DFT results

According to HSE06 on r2SCAN geometries, an In atom (bonded to 5 O; 3.55 Å from the defect) at interstitial H (charge -1; as a hydroxyl; nearest metals Ga at 2.5 Å, Ga at 2.6 Å, In at 2.8 Å, Ga at 3.1 Å and Ga at 3.1 Å) in a-InGaZnO (In:Ga:Zn = 2:1:1) (remark: such values missed their lab check, which had only other elements; a learned potential made the glass; it may ionize in a larger cell; metals trap two of the electrons, and in HSE06 such forms are almost never as stable as charge +1; includes a lasting rearrangement of the glass; the sign means little, as η is near 1) has a quadrupole coupling C_Q of ¹¹⁵In of -327 MHz. At the LAK on r2SCAN geometries level, an In atom (bonded to 5 O; 2.12 Å from the defect) at an O vacancy (charge +2; the missing O was bonded to 1 In and 3 Zn; nearest metals In at 2.1 Å, Zn at 2.3 Å, Zn at 2.5 Å, Zn at 2.8 Å and Ga at 3.4 Å) in a-InGaZnO (In:Ga:Zn = 1:1:2) (remark: such values missed their lab check, which had only other elements; a learned potential made the glass) shows a quadrupole coupling C_Q of ¹¹⁵In of 281 MHz. At the HSE06 on r2SCAN geometries level, an In atom (bonded to 6 O at 2.14 to 2.32 Å) in amorphous In-Ga-Zn oxide (In:Ga:Zn = 3:1:2) (defect-free, quenched sample 6) (remark: such values missed their lab check, which had only other elements; a learned potential made the glass) shows a quadrupole coupling C_Q of ¹¹⁵In of -136 MHz. According to DFT (r2SCAN), an In atom (bonded to 5 O and 1 H; to 5 O without the defect; 2.29 Å from the defect) at interstitial H (charge -1; as H on metal; nearest metals In at 2.0 Å, In at 2.1 Å, In at 2.3 Å, Zn at 2.8 Å and Ga at 3.4 Å) in a-InGaZnO (In:Ga:Zn = 5:1:3) (remark: such values missed their lab check, which had only other elements; a learned potential made the glass; usually not the lowest form at this charge) has a quadrupole coupling C_Q of ¹¹⁵In of -157 MHz and a field-gradient asymmetry η of 0.62. At the DFT (r2SCAN) level, an In atom (bonded to 6 O at 2.12 to 2.49 Å) in melt-quenched amorphous InGaZnO4 (quench rate 3 K/ps) (defect-free, melt-quenched sample 4) (remark: such values missed their lab check, which had only other elements; a learned potential made the glass; the sign means little, as η is near 1) shows a quadrupole coupling C_Q of ¹¹⁵In of -144 MHz and a field-gradient asymmetry η of 0.96. At the LAK on r2SCAN geometries level, an In atom (neighbours O at 2.00, 2.04, 2.23 and 2.39 Å; H at 1.81 Å; nearest metal Ga at 3.26 Å; 1.63 Å from the defect) at an O vacancy holding one H (charge -1; as H on metal; the missing O was bonded to 3 In; nearest metals In at 1.6 Å, In at 2.1 Å, Ga at 3.1 Å, In at 3.5 Å and In at 3.6 Å) in a-In-Ga-O (cation ratio In:Ga = 1:1) (remark: such values missed their lab check, which had only other elements; a learned potential made the glass; it may ionize in a larger cell; metals trap two of the electrons, and in HSE06 such forms are almost never as stable as charge +1) shows a quadrupole coupling C_Q of ¹¹⁵In of 337 MHz and a field-gradient asymmetry η of 0.72. At the HSE06 on r2SCAN geometries level, an In atom (bonded to 4 O; to 5 O without the defect; 2.62 Å from the defect) at an O vacancy (charge +2; the missing O was bonded to 4 In; nearest metals In at 2.2 Å, In at 2.5 Å, In at 2.6 Å, In at 2.6 Å and Zn at 2.9 Å) in a-In-Zn-O (cation ratio In:Zn = 1:3) (remark: such values missed their lab check, which had only other elements; a learned potential made the glass) shows a quadrupole coupling C_Q of ¹¹⁵In of 397 MHz. According to DFT (r2SCAN), an In atom (bonded to 4 O at 2.01 to 2.13 Å) in a-InGaZnO (In:Ga:Zn = 3:1:1) (defect-free, melt-quenched sample 2) (remark: such values missed their lab check, which had only other elements; a learned potential made the glass) has a quadrupole coupling C_Q of ¹¹⁵In of 199 MHz and a field-gradient asymmetry η of 0.71.